Calculated properties

Crystal; Space group; Case; Theory; Remark; Result; observed
In2GaAlSb2As2; Cm; -; PET-OMat-S+D3(BJ) (machine-learned potential); -; mean atomic volume 28.6 Å³ per atom; -
In2Fe2SbTe3; Imm2, no. 44; -; PBEsol; -; formation energy 0.17 eV/atom; -
Ta8Hg; I4/mmm, no. 139; +2.4% uniaxial strain along [110], other dimensions held; r2SCAN; -; "average nearest-neighbor distance 2.848 Å; shortest Hg–neighbor distance in the first coordination shell 2.926 Å; distance from mercury to the furthest atom in its first coordination sphere 3.458 Å"; -
CoNiSi; Pnma, no. 62; at 15 GPa; mTASK; -; DOS within ~0.4 eV of EF 0.672 states/eV per atom; -
AgCuCl6; P312, no. 149; -; PBEsol+DMFT; -; "largest long-lived d-shell local moment in the paramagnetic state 0.000 Bohr magnetons; instantaneous d-shell moment (maximum over sites) 0.292 Bohr magnetons"; -
NbVSi3C5; P3m1, no. 156; -; SevenNet-l3i5 (machine-learned potential); -; lowest zone-centre optic mode frequency (negative when imaginary) 65.74 cm⁻¹; -
BaCaTaNbO6; F-43m, no. 216; +1% uniaxial strain along [001]; HISS+SOC; -; mean atomic volume 13.1 Å³ per atom; -
L12 FePt3; -; +1.6% biaxial strain in the (001) plane; r2SCAN; not the ground state; magnetization M 1.25 μB per atom; unstrained FePt3 (disordered, Fm-3m): saturation moment per atom 1 μB (disordered by plastic deformation, 24.9 at.% Fe)